Crystal & Symmetry & Case & Functional & Remark & Result \\
\hline
TiHf₂S₄Se₂ & - & two-dimensional crystal & PBE & - & formation energy -1.40 eV/atom \\
monoclinic NbWAsP₃ & Cm, No. 8 & +2.4% (001) biaxial strain, out-of-plane dimension fixed & revPBE & - & density of states within about 0.2 eV of the Fermi level 0.455 states/eV per atom \\
cubic thallium monofluoride & F4̄3m, No. 216 & - & revPBE & - & mean electron effective mass 0.58 m_e \\
rhombohedral Tl₃AsS₃ & R3m, No. 160 & - & PBE & doubtful: it includes the strain energy of another functional's geometry & formation energy -0.29 eV/atom \\
rock-salt VC & Fm-3m & -1.6% biaxial strain in the (001) plane & LDA & - & density of states within about 0.2 eV of the Fermi level 0.533 states/eV per atom; mean Fermi velocity 4.858 10⁵ m/s \\
trigonal MgCdZnO₃ & P3m1, No. 156 & -3% isotropic strain within the (0001) plane & PBEsol & - & volume 10.3 Å³/atom \\
monoclinic ordered Si₂.₅Ge₀.₅N₄ & Cc, No. 9 & +4.5% shear, axes [001] and [010] & AM05 & - & mean electron effective mass 0.53 m_e \\
rhombohedral BaAl₂ZrO₆ & R32, No. 155 & - & rev-vdW-DF2 & - & hole mass (harmonic mean over directions) 1.110 m_e \\